Computed values

PtNa2H2 (I4/mmm) | r²SCAN | bulk resistivity at room temperature 35 μΩ cm
CsInO (C2/m) | r²SCAN+rVV10 | ΔH_f -1.3 eV atom⁻¹
Lu3In3GeF22 (R-3) | HSE | calculated band gap E_g 7.1 eV
BeICl (Cmmm) | HSE | calculated minimum direct band gap 5.27 eV
NaKBr2 (R-3m) | r²SCAN+rVV10 | calculated band gap E_g 5.0 eV
Al2PdRu (P4/mmm) | r²SCAN | V/N 14 Å3/atom
Pb3S2I2 (R-3m) | r²SCAN+rVV10 | ρ_calc 6.89 g/cm^3 | energy relative to competing phases 17 meV/atom | cohesive energy per atom 3.31 eV atom⁻¹
LaNiZnSi2 (I-4m2) | GGA-PBEsol | smallest principal value of the phonon-limited resistivity tensor at 300 K 17.01 μΩ cm | ρ_max/ρ_min over crystal directions 1.23 | Ziman resistivity ρ_e-ph at T = 77 K 2.78 μΩ cm | phonon-limited TCR at 300 K 0.37 % per K | electron mean free time in the Drude model at 300 K 16.8 fs | DFT-PBEsol intraband plasma frequency 4.00 eV
GeAsTe (P-3m1) | vdW-DF3-opt2 | ΔH_f -0.1 eV atom⁻¹
AlAsO4 (aluminium arsenate) (I-4) | a calculation of effective masses (r²SCAN on HSE06's structure, without spin-orbit coupling) | effective hole mass m_h* along the direction of smallest mass 8.75 m0 | m_h* along the heaviest direction 11.38 m0 | splitting between the top two valence bands at the VBM 0.00 eV | min[E_CB2(k) − E_CB1(k)] for k near the CBM (r2SCAN) 3.89 eV | minimum VB1–VB2 splitting over states near the VBM 0.00 eV
Cd2Tl2TeO6 (C2/m) | r²SCAN+rVV10 | calculated band gap E_g 1.5 eV
NbSCl (R3m) | PBE, static, by perturbation theory | static powder SHG coefficient 194.86 pm/V | static SHG d_max (parallel polarizations) 294.31 pm/V
Ta3CN (P3m1) | r²SCAN | V/N 13 Å3/atom
AgS2 (Cc) | r²SCAN | V/N 22 Å3/atom
Nb2Na2TeS3 (P3m1), temperature: 300 | r²SCAN | largest eigenvalue of κ_lat (r2SCAN, phonon BTE, T = 300 K) 12.41 W/(m K) | lattice thermal conductivity along the least conductive direction at 300 K (r2SCAN) 1.69 W/(m K) | κ_L,max/κ_L,min (r2SCAN, 300 K) 7.4 | isotopically pure average lattice thermal conductivity at 300 K (r2SCAN, BTE) 8.98 W/(m K) | r2SCAN average phonon linewidth-to-frequency ratio at 300 K 0.9 % | Wigner coherence term as a fraction of the total lattice thermal conductivity at 300 K (r2SCAN, Boltzmann transport) 1 %
CoNbP (Pnma) | GGA-PBEsol | majority-minus-minority spin polarisation of the current 0.0 %